Within harmonic transition-state theory on RPBE//rev-vdW-DF2, the AlCl(a) → Al(a) + Cl(a) dissociation step on the Cu(111) facet is found to have a log10 of the forward rate constant in s⁻¹ at 200 °C of -1.8, a log10 of the forward rate constant in s⁻¹ at 300 °C of 0.7, a log10 of the forward rate constant in s⁻¹ at 400 °C of 2.5, a log10(k_rev/s⁻¹) at 300 °C, per site at unit coverages of 12.4 and a log10 of the reactive uptake coefficient per gas-surface collision at T = 300 °C of -0.2.

Interstitial Li in alpha-quartz silica (charge 0, spin 1/2, about C1 symmetry, nucleus: O with 2 Si at 1.61 to 1.75 Å and 1 Li at 1.86 Å, 1.75 Å from the atom with the most spin) was studied in DFT-HSE06 (remark: this charge is never the stable one; its structure isn't quite that of the measured centre), where its ¹⁷O isotropic hyperfine coupling constant equals -11.7 MHz, its A_dip(¹⁷O) (A∥ = A_iso + 2A_dip) equals -1.01 MHz, its electric quadrupole interaction constant eQV_zz/h of O-17 equals -5.22 MHz, its quadrupole asymmetry parameter equals 0.08, its Voronoi atomic spin population ρ equals 0.007 electrons and its s-projected spin magnetization within the atom's PAW sphere equals 0.001 electrons.

interstitial Sc in amorphous InGaZnO4 (charge state +3, averaged over cells) was studied in DFT-r2SCAN (remark: a learned potential made the glass), where its Bader atomic charge of Sc at the TS of the hop equals 2.09 e, its N↑ − N↓ at the saddle point of migration equals 0 μB, its nearest-neighbour distance of Sc at the migration saddle point equals 1.97 angstrom and its transition-state strain energy of the glass matrix for migration equals 8.52 eV.

Al on C's site in 4H-SiC (P63mc) (4H polytype, hexagonal (h) C site, charge +1, 2 unpaired electrons, no free-carrier scattering, 1e20 defects/cm³) was studied in PBEsol (partly with r2SCAN force constants) + T-matrix and Boltzmann transport (remark: the same calculation in r2SCAN missed its lab check on dopants that give free carriers; leaves out scattering by the defect's spin or reorientation; from a small supercell, whose images affect the defect strongly; sensitive to a small gap between the defect's levels), where its mean phonon-defect scattering rate τ⁻¹ at 2 THz from the mass perturbation VM alone equals 0.024 ns⁻¹, its mean phonon-defect scattering rate τ⁻¹ at 3 THz from the mass perturbation VM alone equals 0.13 ns⁻¹, its mean phonon-defect scattering rate τ⁻¹ at 4 THz from the mass perturbation VM alone equals 0.45 ns⁻¹, its mean phonon-defect scattering rate τ⁻¹ at 6 THz from the mass perturbation VM alone equals 3.3 ns⁻¹, its mean phonon-defect scattering rate τ⁻¹ at 8 THz from the mass perturbation VM alone equals 18 ns⁻¹ and its mean phonon-defect scattering rate τ⁻¹ at 12 THz from the mass perturbation VM alone equals 9.8 ns⁻¹.

the reaction AsH2(NH2)⁺(g) → AsH(NH2)(g) + H⁺(g) was studied in ωB97M-V//ωB97X-D3(BJ) (remark: not checked against measurements), where its dissociation energy (T = 0 K) equals 7.65 eV.

Within DFT-r2SCAN, tetragonal YC2 (I4/mmm) (remark: not checked against measurements) is found to have an a-axis Drude plasma energy squared of 41.0 eV² and a (ħω_p,c)² of 63.9 eV².

rs-Ga0.75Sc0.25N with 16.7 cation% Lu (relaxed lattice parameters and positions (zero stress), one Ga28Sc12Lu8N48 SQS, no configurational averaging) was studied in r2SCAN+rVV10 (remark: this method missed its lab check), where its ΔE vs. wurtzite (B4) equals 265.8 meV per formula unit.

the aqueous reaction Si(CH3)3(OSi(CH3)2(OSi(CH3)3)) + H2O → Si(OH)(CH3)3 + Si(CH3)3(OSi(OH)(CH3)2) (undissociated molecules at 1 mol/L in pure water, no explicit solvent) was studied in ωB97M-V/C-PCM//B3LYP-D4 (remark: checked against only a few measurements), where its Gibbs free energy of reaction at 25 °C equals 3.9 kJ mol⁻¹.

Within r2SCAN-D4//ωB97X-D3(BJ), gaseous Hf(NEt2)2 (name: bis(diethylamido)hafnium) (remark: not checked against measurements) is found to have a vertical IE of 5.57 eV and an AIE (cation rearranges) of 4.72 eV.

β-Ga2O3 (space group C2/m) doped with 1.6×10²¹ cm⁻³ S (2.78% substitution on the O sublattice) (periodic array of neutral dopants, site beside 3 Ga (1 of them tetrahedral), at the undoped r2SCAN lattice, no spin-orbit coupling) was studied in HSE06 on r2SCAN geometries (remark: not checked against measurements), where its impurity potential seen by electrons 1.21 eV from EC at a crystal momentum transfer of 0.67 Å⁻¹ (rms matrix element × V_cell) equals 14 eV Å³.

Slip by 1/2[1-11] on (110) in RuTi (Pm-3m) was studied in DFT-r2SCAN (remark: not checked against measurements), where its γ_usf with in-plane atomic positions held fixed and relaxation along the plane normal equals 1914 mJ/m², its u_max/u_slip on the γ-line, with relaxation only perpendicular to the slip plane equals 0.58, its maximum restoring stress, relaxation along the plane normal only equals 21.90 GPa and its γ-surface energy at the full slip vector, atoms relaxed only perpendicular to the slip plane equals 1384 mJ/m².

A substitutional Ga atom in silicon (minimum-energy configuration at every charge state) was studied in DFT-HSE06, where its principal value of the isotropic elastic dipole tensor, P, for q = -1 and EF = E_VBM (positive = expansive) equals 2.0 eV.

an antiparallel bilayer of PtSe2 on SnS2 midway between AbC AcB and AbC BaC stacking (anion positions in capital letters, lowest plane first, strained to remove the lattice mismatch) was studied in optB86b-vdW (remark: not checked against measurements), where its Δφ (electrostatic potential in vacuum, above minus below) equals 13.0 mV.

Within rev-vdW-DF2, the reaction SiH2Cl2* → SiH2Cl* + Cl* on Mo(110) (remark: not checked against measurements) is found to have a ΔEr (each adsorbed species calculated separately) of -0.94 eV.

the reaction CH2C(O)CHCC* → CH2CCHCC* + O* on Sc/Si-terminated ScSi(010) (axes c < a < b) was studied in harmonic transition-state theory on optB88-vdW//rev-vdW-DF2 (remark: the same calculation in rev-vdW-DF2 missed its lab check on barriers; the program warned about an electronic state), where its log10(k_rev/s⁻¹) at 300 °C, per site at unit coverages equals -0.2.

Within HSE06 on r2SCAN geometries, an O atom (bonded to 1 Ga and 2 Zn; 2.60 Å from the defect) at an O vacancy holding two H (charge 0; as two H on metals; the missing O was bonded to 2 In and 2 Zn; nearest metals Zn at 1.8 Å, In at 2.2 Å, In at 2.4 Å, Zn at 3.0 Å and Ga at 3.4 Å) in amorphous In-Ga-Zn oxide (In:Ga:Zn = 1:1:2) (remark: such values missed their lab check; a learned potential made the glass; the sign means little, as η is near 1) is found to have a C_Q (e²qQ/h) of ¹⁷O of 3.63 MHz.

Ru on Hf's site in monoclinic HfO2 (P21/c) (charge +2, spin 1, about C1 symmetry, nucleus: O with 1 Ru at 1.98 Å and 2 Hf at 2.11 Å, 1.98 Å from the atom with the most spin) was studied in PBEsol on HSE06 geometries, where its ¹⁷O isotropic hyperfine coupling constant equals -3.87 MHz, its A_dip(¹⁷O) (A∥ = A_iso + 2A_dip) equals -4.28 MHz, its electric quadrupole interaction constant eQV_zz/h of O-17 equals -5.70 MHz and its Voronoi atomic spin population ρ equals 0.055 electrons.

Within transition-state theory on r2SCAN+rVV10, the reaction MoCl5 → MoCl4* + Cl* at a full inhibitor layer of acetylacetone (enol) (bound by Hacac → C5H7O2* + ½ H2; 2.7 per nm²) on clean cobalt (0001) surface (1.47 nm² surface unit cell, gas-phase pressure of 10 Pa) (remark: not checked against measurements; a product has no bond to the surface, and might desorb; each molecule is taken to wait as the bound ion; from a constrained structure, not a true saddle; the top may be a constrained point on the way into the layer; with estimated vibrations) is found to have a log10 of the backward rate constant (s⁻¹) at 400 °C of 10.3.

RhSi thermal ALD with sequential Rh(CH2CHCH2)(CO)2 and SiH3N(CH3)2 pulses on Si-terminated RhSi(011) (MnP-type cell with b < a < c) (doses: 10 Pa for 2 s then 100 Pa for 10 s, with 5 s purges) was studied in a mean-field microkinetic model on RPBE//rev-vdW-DF2 (worse than guessing on published processes) (remark: this model missed its lab check; growth from the precursor alone may be false; the model has no sink for the precursor's carbon, so any that stays limits growth; no sign that the precursor is stable), where its ALD process window, max. temperature (50–400 °C scanned) equals 250 °C.

Within PBE0-D3(BJ)/SMD//B3LYP-D4, NH2O⁻ attack on a Si(OH)F2-OSiH3 cluster representing SiO2 with Si–O bond rupture in aqueous medium (3 additional explicit H₂O, etchant at 1 mol L⁻¹, associative reaction path) (remark: this method missed its lab check) is found to have a Gibbs free energy of the reactant complex relative to the separated reactants at 25 °C of -42.6 kJ mol⁻¹, a Gibbs activation energy ΔG‡ of TS1 measured from the separate reactants (2 H transfers with formation of the Si-O bond, 25 °C) of -4.3 kJ mol⁻¹, a Gibbs free energy at 25 °C of adduct intermediate Int1 referenced to the infinitely separated reactants of -55.7 kJ mol⁻¹, a G(TS2) − ΣG(isolated reactants) for the Si–O bond-forming step at 25 °C of -8.6 kJ mol⁻¹, a G(INT2, adduct) − G(separated reactants) at 25 °C of -21.8 kJ mol⁻¹ and a Gibbs free energy change from the isolated reactants to transition state 3 (silicon–oxygen bond scission) at 25 °C of 14.3 kJ mol⁻¹.

Within r2SCAN molecular dynamics, a recoiling Al atom in AlN (P63mc) (wurtzite structure, bonded to 4 N, 192-atom cell at 0 K, kicked about 3° off the line of one of its bonds, away from that neighbour, 67° from pointing at a bonded neighbour, 72° from the c axis, on a line that passes 1.3 Å from the Al atom 4.2 Å ahead) is found to have a highest kinetic energy reached by any atom except the primary knock-on atom after a recoil of 29.7 eV of 3.4 eV.

Ru on the Li site in ferroelectric lithium niobate was studied in DD-RSH-CAM (remark: less sure for a partly filled d or f shell; a charge may not be stable), where its transition level (5+/4+) above Ev equals 1.21 eV and its transition level (5+/4+) below Ec equals 5.08 eV.

the hexagonal MoSi2(10-11) surface reaction Si3H8(ad) + Cl(ad) → SiH3SiH2SiH2(ad) + HCl(ad) (Si termination) was studied in optB88-vdW//rev-vdW-DF2 (remark: the same calculation in rev-vdW-DF2 missed its lab check; a lower path, on which other bonds change too, may exist), where its barrier height from the separately adsorbed reactants equals 1.83 eV.

Within r2SCAN+rVV10, Y-doped polar orthorhombic (Pca2_1) Hf0.5Zr0.5O2 with Y on 6.25% of cation sites, compensating vacancies on 1.56% and uncompensated vacancies on 3.12% of the O sites (mechanically free, single SQS configuration Hf15Zr15Y2O61, uniform polarization flip, spacer layers turn polar and polar layers turn into spacers) (remark: an electronic state is unsure) is found to have an average anion displacement relative to the cations of 0.530 angstrom and a path-averaged effective charge of an anion of -1.86 e.

the aqueous cleavage of the Si-O bond of Si(C3H7)(OH)2-OSiH3 (a cluster model of a low-k film or a silane's monolayer) by F⁻ (3 additional explicit H₂O, etchant at 1 mol L⁻¹, associative reaction path) was studied in ωB97M-V/SMD//B3LYP-D4 (remark: this method missed its lab check), where its electronic energy of the entrance-channel complex relative to the separated-reactant asymptote equals -52.9 kJ mol⁻¹, its electronic energy of TS1 (Si–F bond formation) relative to the isolated reactants equals -23.6 kJ mol⁻¹, its electronic energy of INT (adduct) relative to infinitely separated reactants equals -40.9 kJ mol⁻¹, its Eel(TS2, Si–O cleavage) − Eel(separated reactants) equals -16.9 kJ mol⁻¹ and its E_elec(PC) rel. to isolated reactants equals -36.2 kJ mol⁻¹.

the gas-phase dissociation Hf(OH)2⁺ → Hf(OH) + OH⁺ was studied in ωB97M-V//ωB97X-D3(BJ) (remark: not checked against measurements), where its dissociation energy (T = 0 K) equals 11.92 eV.

the gas-phase dissociative electron attachment e⁻ + B(OEt)2 → B(OEt) + OEt⁻ was studied in PBE0-D3(BJ)//ωB97X-D3(BJ) (remark: not checked against measurements), where its thermodynamic energy threshold E_thr at 0 K equals 2.21 eV.

Within optB88-vdW//r2SCAN+rVV10, the reaction CoCp(CO)2 → Co(C5H5)(CO)* + CO* (CoCp(CO)2 = dicarbonyl(cyclopentadienyl)cobalt) at a full inhibitor layer of (dimethylamino)trimethylsilane (bound by SiMe3(NMe2) → SiC5H14N* + ½ H2; 1.9 per nm²) on clean ruthenium (0001) surface (surface cell area 1.57 nm²) (remark: not checked against measurements; from a constrained structure, not a true saddle; the inhibitors move aside, over an unknown barrier; the top may be a constrained point on the way into the layer) is found to have a transition-state energy referenced to the reactants at infinite separation of 0.49 eV.

Within ωB97M-V//ωB97X-D3(BJ), the reaction MoCl4(NH2)⁺(g) → MoCl3(NH2)(g) + Cl⁺(g) (remark: not checked against measurements) is found to have a dissociation energy (T = 0 K) of 6.12 eV.

An O atom (bonded to 1 H at 1.01 Å, 1 Ga at 1.97 Å and 2 In at 2.17 to 2.42 Å; bonded to the added H; 4.1 Å into the amorphous InGaZnO4 from the interface) at Sn on Ga's site with added H (charge +2; 3.1 Å into the amorphous InGaZnO4 from the interface) in a stack of a-SiO2-coated a-InGaZnO4 was studied in r2SCAN ΔSCF on HSE06 geometries (remark: atoms' shifts narrowly missed their lab check; one small model of the interface), where its O 1s BE shift (reference: mean peak position inside the amorphous InGaZnO4, defect absent) equals 2.23 eV.

Within r2SCAN-D4//ωB97X-D3(BJ), the gas-phase dissociation TiCp2Me → TiCpMe + Cp (remark: not checked against measurements) is found to have a bond strength (BDE, 0 K) of 3.94 eV.

H_ad–Fe_Mo complex, free-standing 2H-phase MoS2 single layer was studied in DFT-HSE06 (remark: such sites, shapes and spins missed their lab check), where its QB(Fe) at q = -2 equals 0.99 e, its H–S bond length to the nearest neighbor (q = -2) equals 1.35 angstrom, its z(H) − z(outer atomic plane), charge state q = -2 equals 1.07 angstrom and its QB(H) at q = -2 equals -0.03 e.